{"compound": "amorphous InGaZnO4 (cooled at 270 K/ps)", "system": "13 O atoms (those within 4 Å of the defect) at an O vacancy holding one H (charge -1; as H on metal; the missing O was bonded to 1 In, 1 Ga and 2 Zn; nearest metals Zn at 1.8 Å, In at 2.0 Å, Ga at 2.2 Å, Zn at 2.3 Å and In at 3.4 Å)", "method": "r2SCAN meta-GGA", "remark": "not checked against measurements; a learned potential made the glass; it may ionize in a larger cell; metals trap two of the electrons, and in HSE06 such forms are almost never as stable as charge +1; includes a lasting rearrangement of the glass; without the cell's charged background, about 0.2 eV higher per unit of positive charge", "mean initial-state O 1s core-level shift (CLS) in binding energy vs. the same atoms without the defect [eV]": -0.25}
{"compound": "amorphous In-Ga mixed oxide with a molar In-to-Ga ratio of 1:2", "system": "17 O atoms (those within 4 Å of the defect) at an O vacancy holding two H (charge 0; as two H on metals; the missing O was bonded to 1 In and 2 Ga; nearest metals Ga at 1.9 Å, In at 2.4 Å, In at 3.1 Å, Ga at 3.3 Å and Ga at 3.4 Å)", "method": "r2SCAN meta-GGA", "remark": "not checked against measurements; a learned potential made the glass; includes a lasting rearrangement of the glass", "mean initial-state O 1s core-level shift (CLS) in binding energy vs. the same atoms without the defect [eV]": -0.10}